{"formula": "a-InGaZnO4", "case": "O atom (bonded to 2 In and 2 Ga; 3.22 Å from the defect) at interstitial H (charge +1; as a hydroxyl; nearest metals Zn at 2.2 Å, In at 2.6 Å, Ga at 2.7 Å, In at 2.8 Å and Ga at 2.9 Å)", "xc": "HSE06 on r2SCAN geometries", "remark": "such values missed their lab check; a learned potential made the glass", "quadrupole coupling C_Q of ¹⁷O [MHz]": 3.34}